Computed values

According to PBEsol on r2SCAN geometries, one Cu interstitial in phosphorus-doped silica glass with one P per eight Si (charge 0 e, most stable site in each amorphous cell, cell-averaged) (remark: not checked against measurements; the glass is a bond-switching model) has an incorporation energy with respect to bulk Cu of 3.07 eV and a dissolution energy with respect to a free Cu atom of -1.00 eV.
According to PBE0-D3(BJ) on r2SCAN+rVV10 geometries, one triplet O2 molecule in amorphous SiO2 (densified) (deepest energy well in a single cell, centered 2.47 Å from the closest atom of the undisturbed matrix, with a closest O–O contact of 2.65 Å) (remark: not checked against measurements; the glass is a bond-switching model; the search can miss sites where the gas takes an electron or reacts) has an insertion energy (from the gas phase, negative when bound) of 0.25 eV.
According to RPBE on r2SCAN geometries, the Co_N defect in TiAlN2 [I4_1/amd, no. 141] (atomically ordered alloy) (remark: not checked against measurements) has a solution energy of Co relative to bulk Co and N2 of 6.42 eV.
According to RPBE on r2SCAN geometries, Cu_i in amorphous TiSi (atom relaxed after insertion at the largest voids, unweighted mean over sites) (remark: not checked against measurements; a learned potential made the glass) has an incorporation energy with respect to bulk Cu of 0.04 eV.
According to r2SCAN+rVV10 on r2SCAN geometries, an interstitial Sb in organosilicate glass (SiCOH) with a methyl-to-Si ratio of 1 (charge +2, Fermi level at the gap centre, ⟨lowest-energy site⟩ averaged over the simulation cells) (remark: not checked against measurements; the glass is a bond-switching model) has an incorporation energy with respect to bulk Sb of 5.70 eV and a dissolution energy with respect to a free Sb atom of 2.91 eV.
According to PBEsol on rescaled r2SCAN geometries, N trapped at a vacancy in Cu [Fm-3m] (N next to 5 Cu, including the vacancy's formation, N taken from N2 gas) (remark: not checked against measurements) has a dissolution energy neglecting zero-point vibrations of 2.74 eV and an E_sol incl. r2SCAN ZPE of 2.75 eV.
According to RPBE on r2SCAN geometries, Si on Al's site in Al3Sc [Pm-3m] (rich limits set by the pure elements or spontaneous vacancies, ignoring other compounds) (remark: not checked against measurements) has an E_sol(Si), Al-rich, μ_Si = E_bulk(Si) of 0.35 eV and an E_sol(Si), Sc-rich, μ_Si = E_bulk(Si) of -0.23 eV.
According to RPBE on r2SCAN geometries, interstitial Mo in TaC [Fm-3m] (remark: not checked against measurements) has an E_sol(Mo) vs. bulk Mo of 10.39 eV.